Computed values

Crystal  Case  Method  Remark  Layer-resolved defect-induced band shift vs. E_F (cation layer 7) [eV]  Layer-resolved defect-induced band shift vs. E_F (cation layer 8) [eV]
ferroelectric orthorhombic (Pca2_1) ZrO2(001) sandwiched between short-circuited Co-terminated CoSi2(001) electrodes  8 cation planes thick, fluorite-type CoSi2 strained to fit the film, abrupt single-domain model, polarization counted from cubic fluorite, polarized from bottom to top, with one O moved from the film's outermost layer into the electrode at the top interface, one per 53 Å², neutral cell, planes counted from the interface that the polarization points away from  r2SCAN+rVV10  not checked against measurements  -0.15  0.01
wurtzite Al0.67Sc0.33N(0001) film sandwiched between two Rh(111) electrodes under short-circuit boundary conditions  8 cation planes thick, ordered alloy with zigzag chains of the rarer cation, fcc Rh strained to fit the film, abrupt single-domain model, polarized from bottom to top, with one N moved from the film's outermost layer into the electrode at the top interface, one per 83 Å², neutral cell, planes counted from the interface that the polarization points away from  r2SCAN+rVV10  not checked against measurements  -0.27  -0.27
short-circuited TaN(111)/Al0.67Sc0.33N(0001)/TaN(111) capacitor with a wurtzite film and Ta-terminated electrodes  8 cation planes thick, ordered alloy with zigzag chains of the rarer cation, rock-salt TaN strained to fit the film, abrupt single-domain model, polarized from bottom to top, with one N vacancy in the outermost layer at the bottom interface, one per 55 Å², neutral cell, planes counted from the interface that the polarization points away from  r2SCAN+rVV10  not checked against measurements; the electrode is strained by up to 5.4%; an electrode reconstructed  0.04  0.03
short-circuited TiN(111)/Al0.67Sc0.33N(0001)/TiN(111) capacitor with a wurtzite film and Ti-terminated electrodes  8 cation planes thick, ordered alloy with zigzag chains of the rarer cation, rock-salt TiN strained to fit the film, abrupt single-domain model, polarized from bottom to top, with one N vacancy in the layer of cation plane 2 from the bottom, one per 55 Å², neutral cell, planes counted from the interface that the polarization points away from  r2SCAN+rVV10  not checked against measurements; the electrode is strained by up to 5.6%  -0.09  -0.05
ferroelectric o-phase (Pca21) Hf0.5Zr0.5O2 (001) layer between two grounded W (110) contacts  8 cation planes thick, ordered alloy, bcc W strained to fit the film, abrupt single-domain model, polarization counted from cubic fluorite, polarized from bottom to top, with one added O atom in the top electrode, one per 79 Å², neutral cell, planes counted from the interface that the polarization points away from  r2SCAN+rVV10  not checked against measurements  -0.02  -0.05
ferroelectric orthorhombic (Pca2_1) HfO2(001) sandwiched between short-circuited Si-terminated MoSi2(001) electrodes  8 cation planes thick, tetragonal MoSi2 strained to fit the film, abrupt single-domain model, polarization counted from cubic fluorite, polarized from bottom to top, with one O moved from the film's outermost layer into the electrode at the top interface, one per 52 Å², neutral cell, planes counted from the interface that the polarization points away from  r2SCAN+rVV10  not checked against measurements  -0.65  -0.34
ferroelectric Pca2_1 Hf0.5Zr0.5O2(001) film sandwiched between Ti-terminated TiC(111) electrodes under short-circuit conditions  8 cation planes thick, ordered alloy, rock-salt TiC strained to fit the film, abrupt single-domain model, polarization counted from cubic fluorite, polarized from bottom to top, with one O moved from the film's outermost layer into the electrode at the bottom interface, one per 79 Å², neutral cell, planes counted from the interface that the polarization points away from  r2SCAN+rVV10  not checked against measurements; an electrode reconstructed; the defect may be spread over several sites; the film became distorted at an interface  0.03  0.02